Calculated properties

| crystal | system | functional | unit-cell parameter a [Å] | ρ [g/cm3] | mean NN distance [Å] | smallest first-neighbour distance of molybdenum [Å] | longest Mo bond length in the first coordination shell [Å] | relative volume change [%] | lab value |
|---|---|---|---|---|---|---|---|---|---|
| body-centered cubic Mo | at 6 GPa | PBEsol | 3.110 | 10.59 | 2.694 | 2.694 | 2.694 | -2.025 | Mo (Im-3m) at ambient pressure: density = 10.1 g/cm³ (293 K); Mo (bcc, Im-3m) at ambient pressure: a = 3.14 Å (293 K) |